DFT results

When a C atom (in CH3; bonded to 3 H, and to 3 Cu of the surface) of the adsorbed product of the step AlMe2(OiPr) → AlMe(OiPr)* + Me* on clean (111) surface of copper (surface concentration Γ = 1.14 nm⁻²) is calculated with r2SCAN+rVV10 (remark: the product may have lower forms), the bond length C-H is 1.10 Å, the shortest bond length C-Cu (to the surface) is 2.20 Å, the longest bond length C-Cu (to the surface) is 2.21 Å and the height above the adsorbate-free surface's top heavy atom is 1.7 Å.
We ran r2SCAN+rVV10 on a C atom (bonded to 2 H and 2 C; one of 2 alike) of intact adsorbed BuPO3H2 on Ru(0001), with a quarter layer of O in hcp hollows (2×2) (coverage 0.57 per nm²) and found that its bond length C-H is 1.10 Å, its shortest bond length C-C is 1.52 Å, its longest bond length C-C is 1.53 Å and its height above the adsorbate-free surface's top heavy atom is 2.8 Å.
We ran r2SCAN+rVV10 on a C atom (in a molecule with no bond to the surface; bonded to H, 2 C and Zr; one of 5 alike) of intact adsorbed ZrCp(NMe2)3 on α-cristobalite SiO2(101) with 4.9 single silanols per nm² (coverage 0.61 per nm²) (remark: at best metastable, as a reacted form is lower) and found that its bond length C-H is 1.08 Å, its shortest bond length C-C is 1.41 Å, its longest bond length C-C is 1.42 Å, its bond length C-Zr is 2.51 Å and its height above the adsorbate-free surface's top heavy atom is 2.1 Å.
We ran r2SCAN+rVV10 on a C atom (in C2H5; bonded to 2 H and C, and to Pt of the surface; one of 2 alike) of reacted AlEt3 (split into C2H5Al (on Pt) and 2 × C2H5 (on Pt)) on bare Pt(111) (coverage 0.94 per nm²) (remark: other products may be lower) and found that its bond length C-H is 1.09 Å, its bond length C-C is 1.51 Å, its bond length C-Pt (to the surface) is 2.07 Å and its height above the adsorbate-free surface's top heavy atom is 2.3 Å.